Computed values

Crystal	Theory	Remark	Thermochemical threshold energy at 0 K [eV]
gas-phase dissociative electron attachment e⁻ + HfF2(NMe2) → HfF2⁻ + NMe2	CCSD(T)//ωB97X-D3(BJ)	not checked against measurements	3.05
gas-phase electron-impact dissociative ionization e + Ru(PF₃)₄ → Ru(PF₃)₃⁺ + PF₃ + 2e	B2GP-PLYP-D3(BJ)//ωB97X-D3(BJ)	not checked against measurements	9.68
gas-phase dissociative electron attachment e⁻ + SiMe2(NEtMe) → SiMe2 + NEtMe⁻	CCSD(T)//ωB97X-D3(BJ)	not checked against measurements	2.27
Si(OH)₃ + F⁺ + 2e⁻ channel in the electron ionization of gas-phase SiF(OH)₃	B2GP-PLYP-D3(BJ)//ωB97X-D3(BJ)	not checked against measurements	24.35